We ran AM05 on ordered Hf0.25Zr0.25Ti0.5S2 (space group #25) (remark: doubtful: the average over energy may be far from the value at the Fermi level itself, and can even change the other way) and found that its electronic DOS in a window of about ±0.4 eV centered on the Fermi energy is 0.183 states/eV per atom. When TiTaMo2 (space group #123) is calculated with PET-OMAD-S (machine-learned potential), the softest optical mode frequency at q = 0 (negative if unstable) is 113.8 cm-1. When TlInTi2S6 (space group Pmm2) is calculated with PBE0 (remark: doubtful: the step to a band edge, which was taken from another method's bands, may not hold here), the calculated band gap Eg is 1.47 eV. We ran PBE+U on BaPbTi2O6 (space group #25) (remark: doubtful) and found that its average electron effective mass is 0.76 m_e. When V3O2F4 (space group Pmn21) (on the lattice of Mn3O2F4) is calculated with GGA-PBE, the calculated band gap Eg is 0.23 eV. We ran rev-vdW-DF2 on ordered Si1.5Sn0.5C (space group #156) (remark: doubtful: the k-mesh, or the interpolation on it, may be too coarse) and found that its electronic DOS in a window of about ±0.2 eV centered on the Fermi energy is 0.327 states/eV per atom. We ran LAK on PtOTe (space group #156) (remark: doubtful) and found that its electronic DOS in a window of about ±0.2 eV centered on the Fermi energy is 0.058 states/eV per atom. We ran GGA-PBE on KSrHfBiO6 (space group #216) (-0.75% biaxial strain in the (111) plane) (remark: doubtful) and found that its directional harmonic mean hole mass ⟨1/mh*⟩⁻¹ is 1.389 m_e. When LaYAl2O6 (space group #121) is calculated with SevenNet-0+D3(BJ) (machine-learned potential) (remark: without LO-TO splitting), the top zone-centre optical mode is 758 cm-1. When FeTeS (space group #14) (+2% uniaxial strain along [010], other dimensions held) is calculated with GGA-PBE, the total energy per atom referenced to zero strain is 4.218 meV atom⁻¹ and the uniaxial stress σ (positive in tension) is 3.809 GPa. We ran r2SCAN meta-GGA on LaIr3Si2 (space group #191) (at 5 GPa) and found that its mean atomic volume is 16.4 Å3/atom. When W2NbAl9 (space group #2) is calculated with MACE-MPA-0 (machine-learned potential) (remark: doubtful), the mean atomic volume is 14.7 Å3/atom.